Computed values

HSE06 run on C1 Ti1 V1 (I4_1md) finished: energy of formation = -0.65 eV per atom
MACE-MPA-0 (machine-learned potential) run on Hf1 V1 W1 (P4/nmm) finished: energy of formation = 0.03 eV per atom
HSE06 run on V2CGe (R3m) (remark: doubtful: it includes the strain energy of another functional's geometry) finished: energy of formation = -0.56 eV per atom
PBEsol run on Sr2ZrSnO6 (Pm) finished: shear modulus (Hill average) = 27.70 GPa, Young's modulus (Hill average) = 73.41 GPa, Poisson's ratio (Hill average) = 0.325, longitudinal speed of sound in a polycrystal = 4.939 km/s, transverse speed of sound in a polycrystal = 2.514 km/s